Calculated properties

We ran HSE06+D3 on Bi₂MgTe₄ in R3̄m and found that its formation energy is -0.5 eV per atom.

When Tm5Lu3O12 in R-3 (temperature: 300) is calculated with r²SCAN, the lattice thermal conductivity along c at 300 K by the Boltzmann equation in r2SCAN is 13.89 W/(m K).

We ran r²SCAN on Y₃BiSb₂ in Immm and found that its shear modulus is 39 GPa and its Young's modulus is 96 GPa.

We ran r²SCAN on the δ-AuSn (101̄1) surface and found that its work function is 4.5 eV.

When Eu₃Ta₂O₈ in I4₁/a is calculated with r²SCAN, the net magnetic moment is 1.6 μB per atom.

We ran r2SCAN+rVV10 on Si₃C₄ in Pbam and found that its density is 3.13 g/cm³, its energy above competing phases is 93 meV/atom, its cohesive energy is 6.65 eV/atom and its states at Fermi level is 0.02 per eV per atom.

When Cu₂NiTiO₄ in C2/c is calculated with r2SCAN+U, the volume is 11 Å³ per atom.

When Cd2AuGaTe4 in I-42m is calculated with r2SCAN+rVV10, the formation energy is -0.4 eV per atom.

When Bi₃SbAs₂ in Cm (nonmagnetic calculation) is calculated with r²SCAN, the formation energy is 0.0 eV per atom.

When MgV₂N₃ in P6₃/mcm is calculated with r²SCAN (remark: the magnetic order is undecided), the largest atomic moment is 0.39 μB, the magnetisation is 0.01 T, the size of the spin polarisation at Fermi level is 58 % and the lead of parallel spins over the best other order is 0.0 meV per magnetic atom.

When TiVB₂ in Amm2 is calculated with r²SCAN, the formation energy is -0.9 eV per atom.

We ran r2SCAN+rVV10 on ordered In₀.₂₅Al₀.₇₅Sb in P4̄3m and found that its volume is 30 Å³ per atom.